the reaction CH3C(O)2CHC(CH3)O* + O* → CH3C(O)2CHC(CH2)O* + OH* on Rh(211)
functional: harmonic transition-state theory on RPBE//rev-vdW-DF2
log10 of the forward rate constant in s⁻¹ (200 °C, per site at unit coverages): 2.4
log10 of the forward rate constant in s⁻¹ (300 °C, per site at unit coverages): 4.1
log10 of the forward rate constant in s⁻¹ (400 °C, per site at unit coverages): 5.3
log10 of the backward rate constant in s⁻¹ (300 °C, per site at unit coverages): 1.0

SiCl₂N(C(CH₃)(NCH(CH₃)₂))(CH(CH₃)₂)* → iPr-amd* + SiCl₂* on the Co/Si-terminated CoSi(100) surface, iPr-amd: N,N'-diisopropylacetamidinate
functional: harmonic transition-state theory on rev-vdW-DF2
remark: this method missed its lab check on barriers
log10 of the forward rate constant in s⁻¹ (200 °C): 11.1
log10 of the forward rate constant in s⁻¹ (300 °C): 11.5
log10 of the forward rate constant in s⁻¹ (400 °C): 11.8
log10 of the backward rate constant in s⁻¹ (300 °C, per site at unit coverages): 8.9